Si(100)-(2×1), with one Cl on each dimer atom, O atom (in C4H8O; bonded to C, and to Si of the surface) of reacted butanal (inserted into a surface Si-Si bond), coverage 0.85 per nm² | r²SCAN ΔSCF on r²SCAN+rVV10 geometries (remark: other products may be lower) | O 1s core-electron binding energy (CEBE) from the adsorbate-free substrate's vacuum level on a scale anchored to one measured line 537.15 eV
metal-insulator-metal structure with Mo(110) electrodes and an amorphous Al2O3 dielectric, O atom (bonded to 4 Al at 1.82 to 2.08 Å; 3.1 Å into the amorphous Al2O3 from the electrode's outer plane) in a stack | PBEsol ΔSCF on r²SCAN geometries (remark: atoms' shifts narrowly missed their lab check; one small model of the interface; the stack has a lower, rebuilt form; the oxide's binding energies are probably too high) | binding energy of the oxygen 1s core level from the Fermi energy, calibrated using one experimental line 531.56 eV
dehydrated a-SiO2 surface carrying free OH groups (1.4 per nm²) alongside strained, exposed Si atoms, O atom (in CH3O; bonded to C, and to Si of the surface) of reacted SiPh(OMe)3 (split into C8H11O2Si (on O) and CH3O (on Si)), coverage 0.69 per nm² | HSE06 ΔSCF on r²SCAN+rVV10 geometries (remark: its lab check passed, but had no case like this; one small patch, and a learned potential made the glass; the surface is metastable, as it has a lower form; other products may be lower) | O 1s core-electron binding energy (CEBE) from the adsorbate-free substrate's vacuum level on a scale anchored to one measured line 537.41 eV | XPS chemical shift of O 1s from the substrate component -0.75 eV
non-crystalline HfO2 carrying 6.7 OH per nm² of surface, O atom (in CO2; bonded to C, and to Hf of the surface) of reacted CO2 (turned into CHO3 (with OH from the slab, on Hf)), coverage 0.84 per nm² | PBEsol ΔSCF on r²SCAN+rVV10 geometries (remark: its lab check passed, but had no case like this; one small patch, and a learned potential made the glass; other products may be lower) | O 1s core-electron binding energy (CEBE) from the adsorbate-free substrate's vacuum level on a scale anchored to one measured line 536.28 eV | XPS chemical shift of O 1s from the substrate component 1.77 eV
amorphous Ta2O5 between TiN(001) electrodes with 5.2 more O per nm², O atom (bonded to 3 Ta at 1.98 to 2.18 Å; 4.8 Å into the amorphous Ta2O5 from the electrode's outer plane) in a stack | LAK ΔSCF on r²SCAN geometries (remark: atoms' shifts narrowly missed their lab check; one small model of the interface; the oxide's binding energies are probably too high) | binding energy of the oxygen 1s core level from the Fermi energy, calibrated using one experimental line 530.60 eV
Ir(111), with a quarter layer of O in fcc hollows (2×2), surface O atom (bonded to Ir, and to C and Ga of the adsorbate; 1.0 Å above the adsorbate-free surface's top heavy atom) beside reacted GaEt3 (split into C2H5Ga (on Ir and O), C2H5 (on O) and C2H5 (on Ir)), coverage 0.98 per nm² | PBEsol ΔSCF on r²SCAN+rVV10 geometries (remark: its lab check passed, but had no case like this; other products may be lower) | binding energy Eb of the oxygen 1s level with respect to the Fermi energy after calibration to one experimental line 530.82 eV
clean RuAl(110) surface, O atom (in C5CrO5; bonded to C, and to Ru of the surface; one of 2 alike) of reacted Cr(CO)6 (split into C5CrO5 (on Al and Ru) and CO (on Al and Ru)), coverage 1.00 per nm² | RPBE ΔSCF on r²SCAN+rVV10 geometries (remark: its lab check passed, but had no case like this; other products may be lower) | binding energy Eb of the oxygen 1s level with respect to the Fermi energy after calibration to one experimental line 530.79 eV
a-ZrO2 between two TiN(001) contacts, O atom (bonded to 4 Zr at 2.05 to 2.50 Å; 4.4 Å into the amorphous ZrO2 from the electrode's outer plane) in a stack | r²SCAN ΔSCF (remark: atoms' shifts narrowly missed their lab check; one small model of the interface; the stack has a lower, rebuilt form; the oxide's binding energies are probably too high) | binding energy of the oxygen 1s core level from the Fermi energy, calibrated using one experimental line 530.51 eV
fluorinated anatase TiO2(101), with 5.2 terminal F and 5.2 bridging F per nm² | r²SCAN ΔSCF on r²SCAN+rVV10 geometries (remark: its lab check passed, but had no case like this) | bulk-like O 1s binding energy at about 8 Å depth (vacuum-level reference, calibrated using one measured line) 537.34 eV
OH-terminated MgO(111) with a bridging OH density of 13.1 nm⁻², O atom (bonded to O and 3 Mg of the surface) of reacted atomic O (turned into HO2 (with OH from the slab, on Mg)), coverage 1.09 per nm² | r²SCAN ΔSCF on r²SCAN+rVV10 geometries (remark: other products may be lower; less sure, as electrons probably drifted into a level that the hole pulls down) | O 1s core-electron binding energy (CEBE) from the adsorbate-free substrate's vacuum level on a scale anchored to one measured line 534.90 eV | XPS chemical shift of O 1s from the substrate component 2.67 eV | core-hole screening contribution to the O 1s BE shift relative to the substrate signal 0.48 eV
bare monoclinic ZrO2(-111), surface O atom (bonded to 3 Zr, and to Hf of the adsorbate; 0.4 Å below the adsorbate-free surface's top heavy atom) beside intact adsorbed Hf(NEtMe)4, coverage 0.75 per nm² | HSE06 ΔSCF on r²SCAN+rVV10 geometries (remark: its lab check passed, but had no case like this) | O 1s core-electron binding energy (CEBE) from the adsorbate-free substrate's vacuum level on a scale anchored to one measured line 534.97 eV | XPS chemical shift of O 1s from the substrate component -0.21 eV
non-crystalline Al2O3 carrying 7.2 OH per nm² of surface, O atom (in C2F3O2; bonded to C, and to Al of the surface) of reacted CF3COOH (split into C2F3O2 (on Al) and H (on O)), coverage 0.90 per nm² | r²SCAN ΔSCF on r²SCAN+rVV10 geometries (remark: its lab check passed, but had no case like this; one small patch, and a learned potential made the glass; the surface is metastable, as it has a lower form; other products may be lower) | O 1s core-electron binding energy (CEBE) from the adsorbate-free substrate's vacuum level on a scale anchored to one measured line 537.92 eV | XPS chemical shift of O 1s from the substrate component 1.89 eV | initial-state O 1s chemical shift referenced to the substrate signal 1.25 eV | core-hole screening contribution to the O 1s BE shift relative to the substrate signal 0.64 eV
adsorbate-free Ru(0001), O atom (bonded to C and Hf) of intact adsorbed Hf(OMe)4, coverage 0.99 per nm² | PBEsol ΔSCF on r²SCAN+rVV10 geometries (remark: its lab check passed, but had no case like this; the hole is probably overscreened in this small cell) | binding energy Eb of the oxygen 1s level with respect to the Fermi energy after calibration to one experimental line 531.40 eV
clean TiN(100) surface, O atom (bonded to C, and to Ti of the surface) of intact adsorbed tBuCOOH, coverage 0.86 per nm² | PBEsol ΔSCF on r²SCAN+rVV10 geometries (remark: its lab check passed, but had no case like this; at best metastable, as a reacted form is lower; the hole is probably overscreened in this small cell) | binding energy Eb of the oxygen 1s level with respect to the Fermi energy after calibration to one experimental line 531.35 eV
bare a-InGaZnO4, surface O atom (bonded to 2 Ga, and to B of the adsorbate; 0.3 Å below the adsorbate-free surface's top heavy atom) beside intact adsorbed BF3, coverage 0.86 per nm² | r²SCAN ΔSCF on r²SCAN+rVV10 geometries (remark: its lab check passed, but had no case like this; one small patch, and a learned potential made the glass) | O 1s core-electron binding energy (CEBE) from the adsorbate-free substrate's vacuum level on a scale anchored to one measured line 537.84 eV | XPS chemical shift of O 1s from the substrate component 1.80 eV | initial-state O 1s chemical shift referenced to the substrate signal 0.95 eV | core-hole screening contribution to the O 1s BE shift relative to the substrate signal 0.85 eV
metal-insulator-metal structure with W(110) electrodes and an amorphous Al2O3 dielectric, O atom (bonded to 3 Al at 1.85 to 1.86 Å; 4.0 Å into the amorphous Al2O3 from the electrode's outer plane) in a stack | r²SCAN ΔSCF (remark: atoms' shifts narrowly missed their lab check; one small model of the interface; the stack has a lower, rebuilt form; the oxide's binding energies are probably too high) | binding energy of the oxygen 1s core level from the Fermi energy, calibrated using one experimental line 531.88 eV
a-HfO2 and a-SiO2 between two TiN(001) electrodes (+1.7 O/nm²), O atom (bonded to 2 Si at 1.62 Å with an angle of 128°; 4.3 Å into the amorphous SiO2 from the electrode's outer plane) in a stack | r²SCAN ΔSCF (remark: atoms' shifts narrowly missed their lab check; one small model of the interface; the oxide's binding energies are probably too high) | binding energy of the oxygen 1s core level from the Fermi energy, calibrated using one experimental line 532.55 eV
clean Si-Co-Si trilayer-terminated CoSi2(111), O atom (bonded to H and C; donating an H bond to O) of intact adsorbed hexafluoroacetylacetone (enol), coverage 0.91 per nm² | PBEsol ΔSCF on r²SCAN+rVV10 geometries (remark: its lab check passed, but had no case like this) | binding energy Eb of the oxygen 1s level with respect to the Fermi energy after calibration to one experimental line 532.20 eV
amorphous SiO2 layer between (110)-oriented molybdenum electrodes with an additional 1.8 oxygen atoms per square nanometre, O atom (bonded to 2 Si at 1.62 to 1.72 Å and 1 Mo at 2.42 Å; 2.3 Å into the amorphous SiO2 from the electrode's outer plane) in a stack | r²SCAN ΔSCF (remark: atoms' shifts narrowly missed their lab check; one small model of the interface; the stack has a lower, rebuilt form; the oxide's binding energies are probably too high) | binding energy of the oxygen 1s core level from the Fermi energy, calibrated using one experimental line 532.38 eV
distorted, bare (100) slab of cubic TaN, O atom (bonded to N, and to Ta of the surface) of intact adsorbed N2O, coverage 0.65 per nm² | RPBE ΔSCF on r²SCAN+rVV10 geometries (remark: its lab check passed, but had no case like this; the thin slab distorts; the surface is metastable, as it has a lower form; the slab is probably too thin, so it may be 0.4 eV off; at best metastable, as a reacted form is lower) | binding energy Eb of the oxygen 1s level with respect to the Fermi energy after calibration to one experimental line 530.83 eV
adsorbate-free Cu(111), O atom (bonded to 2 O) of intact adsorbed O3, coverage 1.14 per nm² | r²SCAN ΔSCF on r²SCAN+rVV10 geometries (remark: at best metastable, as a reacted form is lower) | binding energy Eb of the oxygen 1s level with respect to the Fermi energy after calibration to one experimental line 532.22 eV
clean NiSi(010) surface (indexed in Pnma with b as the shortest axis), O atom (bonded to C; one of 4 alike) of intact adsorbed Mo(CO)6, coverage 0.89 per nm² | PBEsol ΔSCF on r²SCAN+rVV10 geometries (remark: its lab check passed, but had no case like this; the thin slab distorts; the surface is metastable, as it has a lower form; at best metastable, as a reacted form is lower; a bond of the surface opens) | binding energy Eb of the oxygen 1s level with respect to the Fermi energy after calibration to one experimental line 532.73 eV
a-HfO2 between two TiN(001) contacts, O atom (bonded to 3 Hf at 2.01 to 2.27 Å; 1.7 Å from the defect's centre; 3.5 Å into the amorphous HfO2 from the electrode's outer plane) at an O vacancy (2.0 Å into the amorphous HfO2 from the electrode's outer plane) in a stack | PBEsol ΔSCF on r²SCAN geometries (remark: atoms' shifts narrowly missed their lab check; one small model of the interface; the stack has a lower, rebuilt form; the oxide's binding energies are probably too high) | binding energy of the oxygen 1s core level from the Fermi energy, calibrated using one experimental line 531.40 eV
adsorbate-free Rh(111), O atom (in C4MoO4; bonded to C and Mo) of reacted Mo(CO)6 (split into C4MoO4 (on Rh) and 2 × CO (on Rh)), coverage 1.01 per nm² | RPBE ΔSCF on r²SCAN+rVV10 geometries (remark: its lab check passed, but had no case like this; other products may be lower) | binding energy Eb of the oxygen 1s level with respect to the Fermi energy after calibration to one experimental line 530.85 eV